First-principles data

## baddeleyite-type hafnia, copper–strontium defect pair (Cu(i)–Sr(Hf)), charge 0, spin 1/2, about C1 symmetry, nucleus: O with 1 Cu at 1.90 Å, 2 Hf at 2.11 to 2.12 Å and 1 Sr at 2.42 Å, 1.9 Å from the atom with the most spin
DD-PBE0 on HSE06 geometries results
isotropic ¹⁷O hyperfine constant A_iso: -28.9 MHz
uniaxial hyperfine constant b of the oxygen-17 nucleus (A∥ = a + 2b): -16.8 MHz
C_Q(¹⁷O): 4.70 MHz
net spin within the atom's Voronoi cell: 0.094 electrons

## gaseous WO2Cl, name: chlorodioxotungsten
binary-encounter-Bethe (BEB) theory on G0W0 levels//ωB97X-D3(BJ) results
remark: not checked against measurements
electron-impact ionisation rate coefficient for Maxwellian electrons at kT = 2 eV: 1.5e-16 m³/s
electron-impact ionisation rate coefficient for Maxwellian electrons at kT = 3 eV: 1.5e-15 m³/s
electron-impact ionisation rate coefficient for Maxwellian electrons at kT = 5 eV: 1.2e-14 m³/s
electron-impact ionisation rate coefficient for Maxwellian electrons at kT = 10 eV: 6.7e-14 m³/s

## wurtzite gallium(III) nitride (P6_3mc, no. 186), zinc–silicon defect pair (Zn(Ga)–Si(Ga)), charge 0, C1 symmetry, local vibrational mode: the 2nd highest of 8, mainly a stretch of N-Si
PBEsol at r2SCAN's lattice results
remark: may lie within the host's longitudinal optical band
harmonic vibrational frequency: 751 cm-1

## HF-treated amorphous InGaZnO4 (bare before treatment, 3.4 HF/nm² adsorbed), removal of one surface atom as InF3(g), 1.16 nm² cell
HSE06//r2SCAN+rVV10 results
remark: not checked against measurements; a rebuilt layer, which a real surface needn't reach; an upper bound; one patch of a glass that a learned potential made
lowest removal energy found among the sites, with any ligands supplied by the surface: 5.38 eV

## amorphous phase of In-Ga-Zn-O with 3:1:1 cation stoichiometry, O atom (bonded to 2 In, 1 Ga and 1 Zn; to 2 In and 1 Ga without the defect; 2.43 Å from the defect) at an O vacancy with one H 2.9 Å away (charge -1; as H on metal; the missing O was bonded to 2 In, 1 Ga and 1 Zn; the metals nearest to the vacant site are In at 1.4 Å, Ga at 1.7 Å, In at 2.5 Å, Zn at 2.5 Å and In at 3.6 Å)
HSE06 on r2SCAN geometries results
remark: such values missed their lab check; a learned potential made the glass; metals trap two of the electrons, and in HSE06 such forms are almost never as stable as charge +1; the sign means little, as η is near 1
C_Q(¹⁷O): 3.49 MHz

## nickel monosilicide (Pnma, no. 62), migration of the niobium interstitial, axes b < a < c
DFT (r2SCAN) results
niobium Bader net charge in the minimum-energy state: 0.95 e
m_Nb, lowest-energy state: 0 μ_B
ground-state relaxation volume: 24.8 Å3
minimum Nb-Si distance in the ground state: 2.42 angstrom
minimum Nb-Ni distance in the ground state: 2.66 angstrom

## CH2C(ads) → CHC(ads) + H(ads) on Al/Cu-terminated θ-CuAl2(101)
harmonic transition-state theory on RPBE//rev-vdW-DF2 results
remark: the surface itself rearranges
log10(k_1/s⁻¹), forward step, T = 200 °C: 0.3
log10(k_1/s⁻¹), forward step, T = 300 °C: 2.5
log10(k_1/s⁻¹), forward step, T = 400 °C: 4.1

## GB diffusion of P in the Σ5 (210)[001] symmetric tilt GB of fcc Rh
DFT (PBEsol) results
remark: the same calculation in r2SCAN missed its lab check
P_Rh–V_Rh pair migration barrier along [001]: 1.17 eV
P_Rh–V_Rh pair migration barrier along [1-20]: 1.62 eV
activation energy for migration of the P interstitial or interstitialcy along [001]: 1.52 eV
activation energy for migration of the P interstitial or interstitialcy along [1-20]: 1.95 eV

## monoclinic zirconium dioxide (P2_1/c, no. 14), manganese at the zirconium position, net spin 4 μB at charge -1 and 5 μB at charge -2
hybrid DFT (HSE06) results
remark: such energies were too low in their lab check
E_em for electron capture at q = -1 (vertical, if radiative): 0.91 eV
vertical electron photoionization energy of the defect in charge state -2: 3.97 eV

## diamond cubic Si (Fd-3m), Ge on Si's site next to Te on Si's site, net spin 0 μB at charge +2 and 1 μB at charge +1
hybrid DFT (HSE06) results
E(+2/+1) - E_VBM: 0.75 eV
E_CBM - E(+2/+1): 0.38 eV

## wurtzite GaN with Ca on 8.33% of the cation sites and Si on 8.33% of the cation sites, (0001) film at 0% biaxial strain, one quasi-random Ga40Ca4Si4N48 cell, single domain
DFT (r2SCAN) results
remark: not checked against measurements
piezoelectric tensor element e33: 0.73 C/m2
piezoelectric tensor element e31: -0.37 C/m2
piezoelectric tensor element e15: -0.31 C/m2
substrate-clamped piezoelectric coefficient (e31,f): -0.59 C/m2

## zinc blende ZnS (F-43m, no. 216), tantalum at the zinc position
DD-RSH-CAM results
nearest-neighbour distance d_NN of Ta (neighbour: S), charge +3: 2.28 angstrom
Ta off-site displacement, q = +3: 0.05 angstrom
nearest-neighbour distance d_NN of Ta (neighbour: S), charge +2: 2.34 angstrom
Ta off-site displacement, q = +2: 0.05 angstrom
nearest-neighbour distance d_NN of Ta (neighbour: S), charge +1: 2.37 angstrom
Ta off-site displacement, q = +1: 0.03 angstrom